Compound, Space group, Case, Functional, Remark, Result
F on O's site in a stack of amorphous SiO2 between TaN(001) electrodes with 4.0 more O per nm², -, "2.5 Å from the outermost electrode layer at interface 1, site with 1 Si + 1 Ta nearest neighbours, areal density 8.0×10¹³ cm⁻²", PBEsol, one site in one model; only its sign was checked against measurements, shift of the electron barrier (positive if the effective work function rises) -0.29 eV
InGaZnO4 (amorphous), -, "H atom (neighbours Zn at 1.65 Å (which has 3 O), Zn at 1.82 Å (3 O); nearest O at 2.68 and 2.74 Å) at an O vacancy holding one H (charge 0; as H on metal; the missing O was bonded to 1 In and 3 Zn; nearest metals Zn at 1.7 Å, Zn at 1.9 Å, Zn at 2.6 Å, In at 2.7 Å and Ga at 3.2 Å)", LAK on r2SCAN geometries, a learned potential made the glass; this form is never the stable one in HSE06, net s spin on the atom (in its PAW sphere) 0.001 electrons
α-cristobalite SiO2(101) terminated by 4.9 non-geminal single silanol groups per nm², -, "reaction O-MoCl4* + AlMe3 → O-MoMeCl3* + AlMe2Cl (ligand swap with a co-reactant; following O-H* + MoCl5 → O-MoCl4* + HCl; the grafted Mo is bonded to one O of the surface), lateral cell area of 1.63 nm²", HSE06-D3(BJ)//r2SCAN+rVV10 with a ωB97M-V cluster correction, not checked against measurements, "reaction energy (from the separated reactants to the separated products) -0.92 eV; reaction energy (from the separated reactants to the adsorbed products, before desorption) -1.15 eV; desorption energy of the gaseous product 0.23 eV"
bare W(110), -, "ordered monolayer of the phosphonic acid C8H19O3P (R-PO(OH)2 → RPO3H* + ½ H2, R = octyl), 4.04 molecules per nm², 2 per cell", optB88-vdW on rev-vdW-DF2 geometries, not checked against measurements, "reaction energy per molecule (from the uncoated surface and the gas, negative if favourable) -3.63 eV"
the gas-phase ion-pair formation e⁻ + ZrFCl → ZrF⁺ + Cl⁻ + e⁻, -, -, B2GP-PLYP-D3(BJ)//ωB97X-D3(BJ), not checked against measurements, thermochemical threshold energy at 0 K 8.40 eV
GaAl7N8, "Cm, #8", "La_Al center, ordered-alloy cell, site 2a, N coordination number 4, mean interatomic distance to these N atoms 1.90 Å", DD-RSH-CAM, -, "distance from the La atom to its nearest neighbour, N (charge +2) 2.22 Å; displacement of the La atom from the lattice site (charge +2) 0.14 Å; distance from the La atom to its nearest neighbour, N (charge +1) 2.25 Å; displacement of the La atom from the lattice site (charge +1) 0.15 Å; distance from the La atom to its nearest neighbour, N (charge 0) 2.26 Å; displacement of the La atom from the lattice site (charge 0) 0.01 Å"
clean (110) surface of NiAl, -, "surface Ni atom (bonded to 6 Al and 3 Ni, and to S of the adsorbate; 0.1 Å above the adsorbate-free surface's top heavy atom) beside reacted SF6 (split into F3S (on Ni) and 3 × F (on Al)), surface coverage 1.08 nm⁻²", r2SCAN+rVV10, other products may be lower, shortest bond length Ni-Al 2.48 Å; longest bond length Ni-Al 2.64 Å; shortest bond length Ni-Ni 2.75 Å; longest bond length Ni-Ni 2.90 Å; bond length Ni-S (to the adsorbate) 1.96 Å
amorphous In-Zn oxide (In:Zn = 1:1), -, "O atom (bonded to 1 In and 3 Zn; 3.00 Å from the defect) at an O vacancy (charge 0; the missing O was bonded to 1 In and 3 Zn; nearest metals Zn at 1.5 Å, Zn at 1.7 Å, Zn at 1.7 Å, Zn at 2.7 Å and In at 3.0 Å)", r2SCAN, not checked against measurements; a learned potential made the glass; it may ionize in a larger cell; includes a lasting rearrangement of the glass; with the core hole its sign may differ, initial-state O 1s binding-energy shift (relative to its element's mean in the defect-free film) 0.30 eV; initial-state O 1s binding-energy shift (relative to the same atom without the defect) 0.08 eV
Si-doped tetragonal Hf0.5Zr0.5O2 (P42/nmc) with 6.25% of the cation sites substituted, -, "in-plane lattice fixed to the polar phase's (001) plane at -2% biaxial strain, most stable orientation of this phase, one Hf15Zr15Si2O64 special quasirandom structure", LDA, "the same calculation in r2SCAN+rVV10 missed its lab check; the tetragonal cell is distorted, and is tetragonal only on average", "mean static permittivity (at fixed strain) 26.0; static permittivity normal to the film (at fixed strain, with its fourfold axis along the film's normal) 20.2; lowest principal static permittivity (at fixed strain) 19.6; middle principal static permittivity (at fixed strain) 26.7; highest principal static permittivity (at fixed strain) 31.6"
"HfO2 (monoclinic, (010) orientation) between TiN(001) electrode layers", -, O atom (bonded to 2 Hf at 1.99 to 2.01 Å and 1 Ti at 2.36 Å; 2.0 Å from the defect's centre; 2.3 Å into the monoclinic HfO2(010) from the electrode's outer plane) at an O vacancy (4.2 Å into the monoclinic HfO2(010) from the electrode's outer plane) in a stack, r2SCAN ΔSCF, "atoms' shifts narrowly missed their lab check; one small model of the interface; the stack has a lower, rebuilt form; atoms move off their sites", core-level O 1s binding-energy shift (relative to the same atom without the defect) 0.23 eV
isolated slab with 5 metal-atom layers built from bulk ferroelectric Pca21 ZrO2 in the (111) orientation, -, "P ∥ c, 2 × (O → 2 F) per face, 46 Å² cell", r2SCAN+rVV10, not checked against measurements, energy of the crystal that it was cut from relative to the bulk monoclinic (P21/c) phase 34.8 meV per cation
B_Si defect 0.6 Å beneath the Co/Si-terminated (100) surface of CoSi, -, -, rev-vdW-DF2, -, height of B above the clean surface's top atoms -1.06 Å; displacement of B from the lattice site 0.47 Å; distance from B to the nearest Co 2.06 Å; distance from B to the nearest Si 2.42 Å; Bader charge of B -0.21 e; largest displacement of a host atom 0.16 Å